First-principles data

crystal; symmetry; system; functional; remark; result
m-hafnium oxide; -; (Nb_Hf + Sc_Hf) complex, in its lowest form at each charge; HSE06 hybrid DFT; "the supercell may bias an open shell's anisotropy; not checked against measurements"; "lowest principal value of the defect elastic dipole, q = +1, Fermi energy at the valence-band maximum (expansion positive) -7.6 eV; second-largest principal value of the elastic dipole tensor P_ij at q = +1 with the Fermi level at the valence band edge (positive sign for expansion) -2.3 eV; P_1 in the +1 charge state for E_F = E_v (elastic dipole principal values ordered P_1 ≥ P_2 ≥ P_3, positive for dilatation of the crystal) -2.0 eV"
3C-silicon carbide; F-43m; (Al_Si + Al_Si) complex, in its lowest form at each charge; HSEsol; not checked against measurements; "lowest principal value of the defect elastic dipole, q = -1, Fermi energy at the valence-band maximum (expansion positive) 4.0 eV; second-largest principal value of the elastic dipole tensor P_ij at q = -1 with the Fermi level at the valence band edge (positive sign for expansion) 14.2 eV; P_1 in the -1 charge state for E_F = E_v (elastic dipole principal values ordered P_1 ≥ P_2 ≥ P_3, positive for dilatation of the crystal) 14.4 eV"
beta-Ga2O3; C2/m; Li on Ga's site next to Si on Ga's site, in its lowest form at each charge; r2SCAN meta-GGA; "the supercell may bias an open shell's anisotropy; not checked against measurements"; "minimum principal component of the elastic dipole tensor for q = 0 (positive = expansive) -7.4 eV; intermediate principal elastic dipole component, charge 0 (sign convention: positive = expansive) -4.2 eV; elastic dipole tensor, max. principal value (q = 0, > 0 for expansion) -1.7 eV"
alpha-alumina; -; (N_O + Y_Al) complex, in its lowest form at each charge; r2SCAN meta-GGA; not checked against measurements; "lowest principal value of the defect elastic dipole, q = +1, Fermi energy at the valence-band maximum (expansion positive) 17.2 eV; second-largest principal value of the elastic dipole tensor P_ij at q = +1 with the Fermi level at the valence band edge (positive sign for expansion) 25.5 eV; P_1 in the +1 charge state for E_F = E_v (elastic dipole principal values ordered P_1 ≥ P_2 ≥ P_3, positive for dilatation of the crystal) 32.2 eV"
diamond cubic silicon; Fd-3m; (In_Si + Ni_i) complex, in its lowest form at each charge; HSE06 hybrid DFT; -; "lowest principal value of the defect elastic dipole, q = -1, Fermi energy at the valence-band maximum (expansion positive) 8.7 eV; second-largest principal value of the elastic dipole tensor P_ij at q = -1 with the Fermi level at the valence band edge (positive sign for expansion) 8.7 eV; P_1 in the -1 charge state for E_F = E_v (elastic dipole principal values ordered P_1 ≥ P_2 ≥ P_3, positive for dilatation of the crystal) 9.9 eV"
cubic yttrium oxide; Ia-3; (F_O + Ge_Y) complex, in its lowest form at each charge; DD-r2SCAN; not checked against measurements; "lowest principal value of the defect elastic dipole, q = +2, Fermi energy at the valence-band maximum (expansion positive) -10.8 eV; second-largest principal value of the elastic dipole tensor P_ij at q = +2 with the Fermi level at the valence band edge (positive sign for expansion) -10.3 eV; P_1 in the +2 charge state for E_F = E_v (elastic dipole principal values ordered P_1 ≥ P_2 ≥ P_3, positive for dilatation of the crystal) -6.5 eV"